First-principles data

Calculations on the band of the Si-H stretch of SiH bonded to three Si (one mode per cell) at the reacting site after the step SiH2Cl2(g) → SiHCl2* + H* (at two bonded surface atoms (bare Ge and bare Ge)) on Si(110) covered with hydrogen except at the reacting site (simulation cell of 1.3 nm²) with r2SCAN+rVV10 (remark: not checked against measurements; this method's intensities are noisy on Si and Ge, and weak ones by twofold or more; the product may have lower forms) yield an infrared intensity (per cell, field normal to the surface) of 8.3 km/mol.

Calculations on the band of the rock of CH3 bonded to N (mixed with the rock of CH3 bonded to C; the higher in wavenumber of 2 such; 2 modes per cell) at the reacting site after the step O-H* + O-Hf(NEtMe)3* → (O)2Hf(NEtMe)2* + HNEtMe (earlier: Hf(NEtMe)4 binds at O-H and loses NEtMe as HNEtMe) on amorphous SiO2 with a surface OH density of 4.1 nm⁻² (simulation cell of 1.5 nm²) with r2SCAN+rVV10 (remark: not checked against measurements; one small patch, and a learned potential made the glass; the product may have lower forms) yield an infrared intensity (per cell, field normal to the surface) of 29 km/mol.